Computed values

| compound | space group | method | result |
|---|---|---|---|
| Ga3Al7Se15 | Cm | r²SCAN | density 2.42 g/cc; energy above the convex hull of competing phases 39 meV/atom; cohesive energy per atom 3.74 eV per atom |
| Mg2AsI3Br4(10-13) surface | P-3 | r²SCAN | surface energy per unit area 0.09 J m-2 |
| Mg2In4Se3S5 | Cm | r2SCAN+rVV10 | bulk modulus 70 GPa |
| ordered Hf0.5Ti0.5Nb(1 0 0) surface | F-43m | PBEsol | surface energy per unit area 2.03 J m-2 |
| CaAuGa | Pnma | r²SCAN | net magnetic moment μ 0.00 μ_B/atom |
| Mg2Al3CrS8 | R-3m | HSE06 | calculated VBM–CBM gap 2.62 eV |
| FeCoGe4 | Cmmm | r²SCAN | cell volume per atom 16.6 Å³ per atom |
| simple cubic BaBiO3 | - | r2SCAN+rVV10 | plasma energy (minimum over polarisation directions) 4.09 eV; ratio of the second-largest to the largest principal plasma energy 1; planar-surface α_s 51 %; visible light transmittance of a film 10 nm thick 97 %; Q_LSP (−ε′/ε″) at 633 nm 0.00; reflectance at 633 nm 1 % |